Computed values

GaLuO3 [P63cm, no. 185] by r²SCAN, of the electrons alone, at long wavelengths => refractive index anisotropy (Δn) 0.008, optical refractive index 1.992
PbZrO4 [P2/c] by PBE0, of the electrons alone, at long wavelengths => refractive index anisotropy (Δn) 0.073, optical refractive index 2.187
LaGaTe2 [P21/m] by r²SCANh, of the electrons alone, at long wavelengths => refractive index anisotropy (Δn) 0.316, optical refractive index 3.580
Ca6O8Ti [Fm-3m, no. 225] by r²SCANh, of the electrons alone, at long wavelengths => refractive index anisotropy (Δn) 0.000, optical refractive index 1.852